Computed values

* Al2In2PAsSb2 (space group Fmm2), -2% [100] uniaxial strain: HSE (remark: without LO-TO splitting) highest-frequency Γ mode without LO–TO splitting 380 cm-1
* K2LiScI2Br4 (space group I4/m): GGA-PBEsol ε_s 12.0
* NaK2Rb2F5 (space group C2/m): r²SCAN density ρ 3.243 g/cm^3, nearest-neighbor distance averaged over all atoms 2.552 Å, lattice parameter a 12.39 Å, b 3.763 Å, length of lattice vector c 9.306 Å, lattice parameter β (conventional cell) 119.9 °
* TaMoRuPt (space group Ama2): GGA-PBEsol enthalpy of formation -0.18 eV/atom
* PdAgN2 (space group P63/mmc): MACE-MPA-0 (machine-learned potential) atomic volume 13.2 Å³/atom
* BaLaCuS2Se (space group Cmcm): r²SCAN+D4 hole eff. mass (directional harmonic avg.) 0.785 mₑ
* BaZnO2 (space group P3121): optB88-vdW calculated lowest direct bandgap 2.391 eV
* V4WOs (space group Cmmm): GGA-PBEsol lowest zone-center optical phonon frequency (negative if imaginary) 160.4 cm-1
* HfTi2GaB (space group P4/mmm): r²SCAN atomic volume 16.3 Å³/atom
* PbZn3STe3 (space group R3m): GGA-PBEsol (remark: without LO-TO splitting) highest-frequency Γ mode without LO–TO splitting 272 cm-1
* HgMgC4N4S4 (space group I-4): HSE calculated lowest direct bandgap 3.880 eV, hole eff. mass (directional harmonic avg.) 3.075 mₑ
* MgLa2 (space group I4/mmm): GGA-PBEsol electronic DOS in a window of about ±0.2 eV centered on the Fermi energy 1.188 states/eV per atom, average Fermi velocity 3.476 10⁵ m/s, orientationally averaged unscreened plasma frequency 4.348 eV, basal-plane Drude plasma energy ħω_p 4.676 eV, c-axis Drude plasma frequency 3.604 eV, orientationally averaged ρλ figure of merit 11.74 10⁻¹⁶ Ω m²
* vulcanite CuTe (space group Pmmn): r²SCAN+rVV10 (remark: doubtful) electronic DOS in a window of about ±0.2 eV centered on the Fermi energy 0.332 states/eV per atom
* CoSnCl4F2 (space group P-1): GGA-PBEsol enthalpy of formation -1.21 eV/atom
* Ag2CdGeS2Se2 (space group Fmm2): mBJ calculated lowest direct bandgap 1.204 eV
* TaSe2 (space group R-3m), -2.25% [11-20] uniaxial strain: rVV10 electronic DOS in a window of about ±0.2 eV centered on the Fermi energy 0.563 states/eV per atom, average Fermi velocity 4.876 10⁵ m/s, strain energy E_s 4.156 meV/atom, uniaxial stress (tension positive) -2.599 GPa
* Ni2AuCu (space group Cmmm): WC lowest zone-center optical phonon frequency (negative if imaginary) 75.08 cm-1
* CaGeF6 (space group R-3m): vdW-DF2 lowest zone-center optical phonon frequency (negative if imaginary) -51.38 cm-1
* LaYTl2S4 (space group P2/m), (001) biaxial strain, ε = +0.8%: DFT-LDA strain energy E_s 0.914 meV/atom, average in-plane stress (tensile positive) 0.702 GPa
* Cu2Co2PtNi (space group P4/mmm), (001) biaxial strain, ε = -0.5%: r²SCAN atomic volume 11.9 Å³/atom
* Ba2SrAu3O6 (space group C2/m): GGA-PBEsol atomic volume 21.5 Å³/atom
* InAl3P3Sb (space group Pmm2), (001) biaxial strain, ε = -3%: HSE atomic volume 23.0 Å³/atom
* Nb3CrC4 (space group Pm-3m), (001) biaxial strain, ε = -2%: HSE calculated bandgap energy 0.00 eV
* HfPd2Zn (space group P63/mmc): PET-MAD-S 1.6 (machine-learned potential) (remark: without LO-TO splitting) highest-frequency Γ mode without LO–TO splitting 228 cm-1